Simulation summary

[HSE06] CsCl-type LuZn, r2SCAN structure: average Fermi velocity = 7.18 ×10⁵ m/s
[PBEsol] hexagonal Laves phase MoBe2, r2SCAN structure: average Fermi velocity = 4.43 ×10⁵ m/s